formula & space group & method & remark & ΔE_mix vs. P4/mmm Cs2ZnF5 and P4/mmm Cs2ZnCl5 [meV atom⁻¹] \\
\hline
Cs2ZnCl3F2 & Amm2 & MS-B86bl & doubtful: the cell and its end members may not have kept one structure & 7.371 \\
Cs2ZnCl4F & P4/mmm & PBEsol & doubtful: the cell and its end members may not have kept one structure & 23.82 \\